transition-state theory on optB88-vdW//r²SCAN+rVV10 gives bis(ethylcyclopentadienyl)ruthenium adsorbed on a full inhibitor layer of acetic acid (bound by AcOH + OH* → C2H3O2* + H2O; 3.4 per nm²) on amorphous WO3 with 4.1 OH per nm² (a model of tungsten's native oxide) (1.46 nm² cell, gas at 10 Pa) (remark: not checked against measurements; may be too low, as electrons probably enter the slab's coarsely sampled conduction band; one patch of a glass that a learned potential made; with estimated vibrations) a log10 of the equilibrium site occupancy (fraction of sites) by the intact molecule at 250 °C, neglecting reactions of -3.8. HSE06 on r²SCAN+rVV10 geometries predicts that an isolated slab with 4 metal-atom layers built from bulk P21/c ZrO2 in the (100) orientation (bare surfaces) (remark: not checked against measurements; the k-mesh can miss a band edge) has an electron affinity E_vac − E_C (bulk E_C, avg. of both faces) of 3.30 eV. rev-vdW-DF2 predicts that the reaction NH2N* → NHN* + H* on Ru(0001) (remark: this method missed its lab check) has an E_TS − E_IS, with the adsorbed reactant as initial state of 1.07 eV. r²SCAN+rVV10 gives a shorted capacitor of polar (Pca21) ZrO2 (001) between Ru(0001) electrodes (8 cation planes thick, hcp Ru strained to fit the film, abrupt single-domain model, polarization counted from cubic fluorite, at the interface that the polarization points toward) (remark: not checked against measurements; the electrode is strained by up to 5.5%) an interfacial separation (outermost film cations to first electrode plane) of 2.54 Å, a buckling of the interfacial electrode plane of 0.29 Å, an electrode Bader charge (half nearest the interface) of -1.38 e/nm², a Bader atomic charge averaged over the film's outermost O atoms of -1.25 e and a largest outward offset of the film's O from its terminal cation layer of 0.47 Å. rev-vdW-DF2//r²SCAN+rVV10 predicts that the reaction [C6H6N]* + MoCl5 → Cl* + [C6H6N]MoCl4 at a full inhibitor layer of aniline (bound by aniline + OH* → C6H6N* + H2O; 4.2 per nm²), less one molecule per cell, on a-HfO2 slab with 6.7 surface OH per nm² (lateral cell area: 1.19 nm²) (remark: not checked against measurements; in the adsorbed product the ligand only bridges to the surface; one patch of a glass that a learned potential made) has a reaction energy before product desorption, relative to the separated reactants of -0.88 eV. transition-state theory on CCSD(T)//PBE0-D3(BJ) with Lindemann falloff gives the gas-phase reaction Al(CH3CH(CH2)CH3)2(acac) → Al(CH3C(O)CHC(CH2)O)(CH3CH(CH2)CH3) + CH3CH(CH3)CH3 (acac: acetylacetonate) (remark: the same calculation in ωB97M-V missed its lab check on main-group rates) a log10 of the rate constant in s⁻¹ at 300 °C in 100 Pa of N2 of -7.9. transition-state theory on ωB97M-V//r²SCAN+rVV10 predicts that the reaction O-H* + Si2Cl6 → O-Si(SiCl3)Cl2* + HCl (first ligand exchange; SiCl3 = trichlorosilyl) on α-cristobalite SiO2(101) with 4.9 single Si-OH groups per nm² (1.63 nm² slab cell) (remark: r2SCAN+rVV10 missed its lab check on barriers) has a log10 of the number of barrier crossings per second per free site from the gas at 1 Torr, 100 °C of -2.7, a log10 of the number of barrier crossings per second per free site from the gas at 1 Torr, 200 °C of -2.3, a log10 of the number of barrier crossings per second per free site from the gas at 1 Torr, 300 °C of -2.0, a log10 of the number of barrier crossings per second per free site from the gas at 1 Torr, 400 °C of -1.8, a base-10 logarithm of the rate constant (s⁻¹) at 100 °C, with the adsorbed state as the initial state of 1.8 and a base-10 logarithm of the rate constant (s⁻¹) at 200 °C, with the adsorbed state as the initial state of 3.9. ωB97M-V//ωB97X-D3(BJ) predicts that the gas-phase dissociation Mo(NtBu)(NH2)2⁻ → Mo(NtBu)(NH2) + NH2⁻ (remark: not checked against measurements) has a ΔE of dissociation at 0 K of 3.59 eV.